Computed values

Calculations on La3Fe3Ga (Cmcm) with r2SCAN yield a volume of 23.0 Å³ per atom.